First-principles data

I<sub>4</sub>O<sub>12</sub>Ti (P-1), conduction electrons by r2SCAN + spin-orbit coupling => S at carrier concentration 1e+18 cm⁻³ and T = 900 K -701 μV K⁻¹, S at carrier concentration 1e+19 cm⁻³ and T = 900 K -503 μV K⁻¹, S at carrier concentration 1e+20 cm⁻³ and T = 900 K -310 μV K⁻¹, S at carrier concentration 1e+21 cm⁻³ and T = 900 K -142 μV K⁻¹
O<sub>3</sub>SnTl<sub>2</sub> (Pnma), conduction electrons by r2SCAN + spin-orbit coupling => peak τ-scaled power factor σS²/τ at 300 K 20 ×10¹⁰ W/(m K² s), peak τ-scaled power factor σS²/τ at 600 K 44 ×10¹⁰ W/(m K² s), peak τ-scaled power factor σS²/τ at 900 K 69 ×10¹⁰ W/(m K² s)
H<sub>6</sub>O<sub>6</sub>Sr<sub>2</sub>Zn (P2<sub>1</sub>/c) by r2SCAN meta-GGA => one-dimensional r.m.s. amplitude of vibration of strontium atoms at 298 K 0.097 angstrom, one-dimensional r.m.s. amplitude of vibration of zinc atoms at 298 K 0.124 angstrom, one-dimensional r.m.s. amplitude of vibration of oxygen atoms at 298 K 0.113 angstrom, one-dimensional r.m.s. amplitude of vibration of hydrogen atoms at 298 K 0.161 angstrom
CN<sub>4</sub>Si<sub>2</sub> (Aea2) by r2SCAN meta-GGA => calculated E<sub>g</sub> 4.93 eV